DFT results

compound  theory  energy relative to the anatase structure [meV/atom]
titanium(IV) oxide(B)  LDA  7.29